Computed values

Within r2SCAN ΔSCF on r2SCAN+rVV10 geometries, a surface Co atom (bonded to 9 Co, and to B of the adsorbate; 0.1 Å above the adsorbate-free surface's top heavy atom; one of 2 alike) beside reacted B2H6 (split into B2H5 (on Co) and H (on Co)) on clean (0001) surface of cobalt (at a coverage of 1.19/nm²) (remark: its lab check passed, but had no case like this; its calibration, in a metal, may not carry over; other products may be lower; about the mean of a spin-split line) is found to have a Co 2p3/2 binding energy (referenced to the Fermi level, calibrated to one measured line) of 778.30 eV.